DFT results

optB86b-vdW predicts that a 5-layer stack of WS2 in AbA CaC AcA CbC BcB stacking (sites lettered from the bottom, anions in capitals) (remark: not checked against measurements; this method probably binds layers somewhat too strongly) has an interlayer binding energy (per interface) of 25.25 meV/Å².